We ran LC-ωPBE-D3(BJ)/SMD//B3LYP-D4 on neutral Si–N hydrolysis of Si(OH)$_{3}$-NHSiF$_{3}$ (Si3N4 cluster model) in water (3 further explicit waters, in pure water, associative path) (remark: this method missed its lab check) and found that its relative Gibbs energy of the pre-reactive complex (25 °C, separated reactants as zero) is 10.2 kJ/mol, its ΔG(INT) vs. separated reactants (adduct, 25 °C) is 80.9 kJ/mol, its relative Gibbs energy of TS2 (Si-N cleavage and H transfer, 25 °C, separated reactants = 0) is 85.3 kJ/mol and its ΔG of the product complex vs. separated reactants (25 °C) is -11.7 kJ/mol.

When W–O bond cleavage in WO$_{2}$(OH)-OWO$_{2}$OH (a cluster model of WO$_{3}$) by NH$_{3}$ in aqueous solution (3 further explicit waters, etchant at 1 mol/L, a path on which the metal first binds the new group) is calculated with ωB97M-V/SMD//B3LYP-D4 (remark: this method missed its lab check; includes the metal's uptake of water; the metal may hold too few waters; forms with a further bridge, which can be much lower, were left out), the relative Gibbs energy of the pre-reactive complex (25 °C, separated reactants as zero) is -46.8 kJ/mol, the ΔG‡(TS1) vs. separated reactants (W–N formation + H transfer, 25 °C) is 22.8 kJ/mol, the ΔG(INT) relative to isolated reactants (bond unbroken, new metal-bound group other than H₂O, T = 25 °C) is -50.6 kJ/mol, the G$_{rel}$(TS2) at 25 °C (W–O bond rupture, isolated reactants = 0) is 8.3 kJ/mol and the ΔG of the product complex vs. separated reactants (25 °C) is -30.4 kJ/mol.

We ran PBE0-D3(BJ)/SMD//B3LYP-D4 on the aqueous cleavage of the Si-O bond of Si((CH2)3NH2)(OH)2-OSiH3 (a cluster model of a low-k film or a silane's monolayer) by OH⁻ (3 further explicit waters, etchant at 1 mol/L, associative path) (remark: this method missed its lab check) and found that its relative Gibbs energy of the pre-reactive complex (25 °C, separated reactants as zero) is -5.8 kJ/mol, its Gibbs free energy change at 25 °C from the separated reactants to transition state 1 (Si-O bond-forming step) is 63.7 kJ/mol, its ΔG(INT) vs. separated reactants (adduct, 25 °C) is 43.8 kJ/mol, its G$_{rel}$(TS2) at 25 °C (Si–O bond rupture, isolated reactants = 0) is 61.2 kJ/mol and its ΔG of the product complex vs. separated reactants (25 °C) is -3.3 kJ/mol.

We ran ωB97M-V/SMD//B3LYP-D4 on the aqueous-phase F⁻ attack that cleaves the Si–N bond of the SiN_x model cluster Si(NH$_{2}$)$_{3}$-NH$_{2}$ (3 further explicit waters, etchant at 1 mol/L, associative path) (remark: this method missed its lab check) and found that its relative Gibbs energy of the pre-reactive complex (25 °C, separated reactants as zero) is 26.2 kJ/mol, its Gibbs free energy change at 25 °C from the separated reactants to transition state 1 (Si-F bond-forming step) is 74.1 kJ/mol, its ΔG of the first intermediate (adduct) vs. separated reactants at 25 °C is 56.7 kJ/mol, its free energy of the hydrogen-transfer transition state TS2 with respect to the isolated reactants at 25 °C is 59.1 kJ/mol, its G(INT2, adduct) − G(separated reactants) at 25 °C is 39.2 kJ/mol and its ΔG(TS3, Si–N cleavage) vs. separated reactants at 25 °C is 62.3 kJ/mol.